alpha-Al₂O₃, vacancy on the Al sublattice complexed with C at the Al position (V_Al–C_Al), charge +1, spin 3/2, about C1 symmetry, nucleus: Al with 6 O at 1.89 to 1.95 Å, part of the defect, 3.71 Å from the atom with the most spin; PBEsol on HSE06 geometries (remark: a state with opposed spins is lower; the ground state is unsure); ²⁷Al quadrupolar coupling constant 3.60 MHz; Voronoi atomic spin population ρ 0.000 electrons